Calculated properties

HSE06 predicts that a manganese dopant on a gallium site neighboring fluorine in an interstitial position (Mn_Ga–F_i) in gallium nitride (charge +1, spin 1, about Cs symmetry, nucleus: Mn with 1 F at 1.85 Å and 4 N at 1.87 to 1.91 Å, part of the defect and with the most spin) (remark: not checked against measurements; may be spin-contaminated) has a manganese-55 quadrupolar coupling constant of -60.0 MHz and an asymmetry of the EFG tensor of 0.11.